DFT results

When Cu2HgSiS4 (space group I-42m, #121) (at a pressure of 4 GPa) is calculated with DFT-HSE06, the mean atomic volume is 18.6 Å³/atom.
When Zn5Se4Te (space group Immm, #71) is calculated with vdW-DF2, the mean atomic volume is 22.6 Å³/atom.